[r²SCAN] ZrSi2 [Cmcm], +0.75% strain applied along the [100] axis (remark: doubtful: the k-mesh, or the interpolation on it, may be too coarse): N(E) within ~0.2 eV of E_F = 0.240 states/eV per atom
[MS0] Ti2Co3Ni2Al3 [P4mm], +4.5% uniaxial strain along [100]: N(E) within ~0.2 eV of E_F = 0.449 states/eV per atom, spin polarisation of the electronic states near the Fermi level = 38.20 %, highest spin moment of any atom = 1.328 μ_B
[N12] IrCu3 [C2/m], biaxially strained by +2% in the (001) plane: N(E) within ~0.2 eV of E_F = 0.669 states/eV per atom, ⟨v_F⟩ = 3.791 10⁵ m/s
[r²SCAN] RuCo2GeSi2 [Amm2], +1% uniaxial strain along [001]: N(E) within ~0.2 eV of E_F = 0.226 states/eV per atom, spin polarisation of the electronic states near the Fermi level = 33.69 %, highest spin moment of any atom = 1.041 μ_B, elastic strain energy = 0.714 meV/atom, longitudinal stress in uniaxial tension (+) or compression (−) = 1.907 GPa
[r²SCAN] monoclinic Pt3Si, biaxially strained by +1.5% in the (001) plane: N(E) within ~0.2 eV of E_F = 0.201 states/eV per atom, elastic strain energy = 5.393 meV/atom, mean in-plane normal stress in the tension-positive convention = 3.782 GPa
[r²SCAN] Ti2HfMoC4 [C2/m], in the Ti2VMoC4 lattice: N(E) within ~0.2 eV of E_F = 0.291 states/eV per atom, shear modulus (VRH average) = 247.5 GPa, E_VRH = 612.1 GPa, Hill-averaged Poisson ratio = 0.236, longitudinal sound speed in the polycrystalline material = 9.014 km s⁻¹, aggregate shear-wave velocity V_S = 5.295 km s⁻¹
[LDA] NbRu2Ni3Al4 [P4mm]: N(E) within ~0.2 eV of E_F = 0.572 states/eV per atom
[r2SCAN+D3(BJ)-ATM] Au3Pd7 [C2/m]: N(E) within ~0.2 eV of E_F = 1.156 states/eV per atom